crystal	symmetry	method	result	expt.
FrRu2O8	R-3m, no. 166	r²SCAN	volume per atom 19 Å^3/atom	-
C20H18CdN2O10	P-1, no. 2	r²SCAN+rVV10	shear modulus of elasticity 7.3 GPa; Young's modulus E 19.6 GPa; Poisson's ratio ν 0.35; D_calc 1.88 g/cm^3; inverse volume compressibility 17.0 GPa; elastic anisotropy index Aᵁ 6.5	-
La2MgNi3Ge4	P-4m2, no. 115	r²SCAN	ΔH_f -0.7 eV/atom	-
CaPd2Ga2	P4/nmm, no. 129	r²SCAN	ε_2^inter(3 eV) 5.0; ε_2^inter(5 eV) 5.7	-
Na2CoF4	Pbam, no. 55	r²SCAN+U	largest magnetic moment from the spin density integrated over an atomic sphere 2.62 μB; average spin splitting within 1 eV below the valence band maximum 0.001 eV; average spin splitting within 1 eV above the conduction band minimum 0.002 eV; energy of the lowest competing magnetic order relative to the lowest altermagnetic order 0.1 meV per magnetic atom	-
NaTiVF6	C2/c, no. 15	r²SCAN+U	EFG tensor eigenvalue V_zz for Na -0.23 ×10²¹ V/m²; asymmetry parameter of the electric field gradient at Na 0.43; modulus of the sodium nuclear quadrupole coupling e²Qq/h 0.591 MHz; max. NQR freq. (Na) 0.304 MHz; EFG tensor eigenvalue V_zz for Ti 7.94 ×10²¹ V/m²; asymmetry parameter of the electric field gradient at Ti 0.08	-
YbCrF6	R-3, no. 148	r²SCAN+U	magnetisation μ_0M 0.20 T	-
Ti3C2Sb	P63/mmc	r²SCAN	NN Ti–C separation 2.11 Å; NN Ti–Sb separation 2.90 Å	-
C11H17NO2	P2_1, no. 4	r²SCAN+rVV10	ΔH_f -0.2 eV/atom	-
Sc5Ir6Zn	Immm, no. 71	r²SCAN	EFG tensor eigenvalue V_zz for Zn -0.18 ×10²¹ V/m²; asymmetry parameter of the electric field gradient at Zn 0.63; modulus of the zinc nuclear quadrupole coupling e²Qq/h 0.537 MHz; max. NQR freq. (Zn) 0.151 MHz	-
FeGa2VO6	C2/c	r²SCAN+U shifted to the HSE06 gap	refractive index in the long-wavelength limit 2.17; high-frequency dielectric constant ε_∞ 4.70; index of refraction n for 589 nm light 2.32; optical birefringence (λ → ∞) 0.309; 589 nm birefringence 0.512; direct absorption onset at α = 1 μm⁻¹ 1.45 eV	-
VI3	C2/c, no. 15	HSE06	calculated band gap 1.7 eV	VI3 (phase not stated): band gap = 0.7 eV (bulk)